Simulation summary

diamond (C), B at an interstitial site, in the q = -1 charge state | PBEsol (partly with r2SCAN force constants) + T-matrix (remark: not checked against measurements; from a small supercell, whose images affect the defect strongly) | resonant frequency of phonon–defect scattering: 11 THz
w-AlN, Co substituting for Al, defect charge -1, spin magnetic moment 3 μ_B | r2SCAN + T-matrix (remark: not checked against measurements; the defect's scattering is probably a little low; a weak resonance can come from the cell's size; leaves out scattering by the defect's spin or reorientation) | resonant frequency of phonon–defect scattering: 4.9 THz
3C-SiC [F-43m], interstitial O, neutral | r2SCAN + T-matrix (remark: not checked against measurements; rough, as an atom is too loosely held to be harmonic) | resonant frequency of phonon–defect scattering: 0.81 THz
MgO [Fm-3m], Pb on Mg's site, neutral | HSE06 (partly with r2SCAN force constants) + T-matrix (remark: not checked against measurements) | resonant frequency of phonon–defect scattering: 2.9 THz